First-principles data

r2SCAN predicts that SrZnIn in P63/mmc has a width of hyperbolic range of 0.00 eV and a mean interband ε2 from 800 to 2500 nm of 20.